Calculated properties

Q: What does hybrid DFT (HSE06) give for a complex of As on the Si site and H in an interstitial position (As_Si–H_i) in alpha-quartz SiO2 (overall spin moment 0 μB when the defect charge is +2, 1 μB when it is +1) (remark: it has rearranged away from the named sites; one charge is never the lowest (negative U); the pair isn't bound at some charges)?
A: The ΔQ (+2/+1) is 5.49 amu^½ Å and the largest atomic displacement between the +2 and +1 charge states is 0.81 angstrom.

Q: What does HISS give for La on the Hf site (LaHf) in m-HfO2 (overall spin moment 2 μB when the defect charge is +1, 1 μB when it is 0) (remark: the same atoms are lower as another defect)?
A: The ΔQ (+1/0) is 2.95 amu^½ Å and the largest atomic displacement between the +1 and 0 charge states is 0.28 angstrom.